When RuSi₃B₄C₃ (No. 156) is calculated with DFT-r2SCAN (remark: the magnetic order is undecided), the net moment is 0.03 μB/atom.

We ran DFT-r2SCAN on CdAlSiAs3 (Cc) and found that its volume is 23.6 Å³/atom.

We ran DFT-HSE06 on BeCN₂ (No. 36) and found that its theoretical least direct gap is 3.51 eV, its density is 2.71 g/cm³ and its energy above competing phases is -53 meV/atom.

We ran r2SCAN+rVV10 on the (10-10) surface of Ag3Au2Sb (P-62m) and found that its work function is 4.47 eV.

We ran isotropic Eliashberg theory in r2SCAN on LaFeSi₃ (lanthanum iron silicide) (No. 107) and found that its superconducting temperature by isotropic Eliashberg theory is 0.1 K.

We ran DFT-r2SCAN on the (100) surface of rock-salt TiC (Fm-3m) and found that its work function is 4.61 eV. When it is measured, the work function is 3.8 eV ((100) face).

We ran DFT-r2SCAN on the Si₅As₂(001) surface (No. 12) and found that its surface energy is 0.75 J/m2.

When SnSb (P63/mmc) is calculated with r2SCAN+rVV10, the shear modulus is 15 GPa and the Young's modulus is 37 GPa.

When CdTi₃O₇ (cadmium titanium oxide) (No. 9) is calculated with DFT-HSE06, the net moment is 0.00 μB/atom.

When the (111) face of Sc₃InO₆ (scandium indium oxide) (No. 54) is calculated with DFT-r2SCAN, the ionization energy is 6.33 eV.

When Cs2Pb2O3 (Pnna) is calculated with DFT-HSE06, the net moment is 0.00 μB/atom.

We ran DFT-r2SCAN on Co3Ni12Ga (Im-3m) and found that its theoretical band gap is 0.00 eV.

We ran DFT-r2SCAN on the (010) surface of Cu4Ge11Te13 (Cm) and found that its surface energy is 0.32 J/m2.

When TlSbO3 (P6322) is calculated with DFT-HSE06, the theoretical least direct gap is 3.26 eV.

When Li4Al3Ge3Nb5O25 (P1) is calculated with DFT-r2SCAN, the density is 4.36 g/cm³, the energy above competing phases is 132 meV/atom and the cohesive energy is 5.85 eV/atom.

When In₂TiS₅ (indium titanium sulfide) (No. 2) is calculated with DFT-HSE06, the theoretical band gap is 1.55 eV.

When MnGa4As4Se (R3m) is calculated with DFT-HSE06, the energy of formation is -0.54 eV/atom.

When Cs₄Ag₂Te₃ (cesium silver telluride) (No. 6) is calculated with r2SCAN+rVV10, the energy of formation is -0.83 eV/atom.

We ran DFT-r2SCAN on rubidium metasilicate (No. 63) and found that its energy of formation is -2.47 eV/atom. In the lab, Rb2SiO3 (phase not stated) shows a formation enthalpy of -366.38 kcal/mol, or -2.648 eV/atom (298 K).

When Cr2O5 (C2/c) is calculated with DFT-r2SCAN, the density is 4.58 g/cm³, the energy above competing phases is 176 meV/atom and the cohesive energy is 4.76 eV/atom.

We ran HSE06+D3 on PbSb3OSe4F (C2/m) and found that its theoretical band gap is 1.21 eV.

We ran Boltzmann equation in PET-MAD, on a structure that the potential relaxed and DFT didn't on K5TlCd2Ga2Se8 (P21) (temperature: 300) and found that its mean lattice thermal conductivity at 300 K by the Boltzmann equation in a learned potential is 0.24 W/(m K), its lattice thermal conductivity in its best direction at 300 K by the Boltzmann equation in a learned potential is 0.32 W/(m K), its lattice thermal conductivity in its worst direction at 300 K by the Boltzmann equation in a learned potential is 0.19 W/(m K), its ratio of the best direction's lattice thermal conductivity to the worst's at 300 K by the Boltzmann equation in a learned potential is 1.67, its mean lattice thermal conductivity with one isotope of each element at 300 K by the Boltzmann equation in a learned potential is 0.25 W/(m K) and its mean width of the phonons, as a share of their frequency, at 300 K by the Boltzmann equation in a learned potential is 7.79 %.

When the (415̄0) face of RuSi₇ (ruthenium silicide) (No. 148) is calculated with DFT-r2SCAN, the surface energy is 1.30 J/m2.

When Nb₆Si₅ (niobium silicide) (No. 72) is calculated with DFT-r2SCAN, the energy of formation is -0.63 eV/atom.